First-principles data

When the Sc_Hf defect in HfTiNiSi2 (space group I-4m2, No. 119) (substituted fraction x = 1/5) is calculated with r²SCAN, the substitution energy is -0.6 eV.
We ran r²SCAN on Hf6VCN6 (space group I4/mmm) and found that its formation energy is -1.7 eV/atom.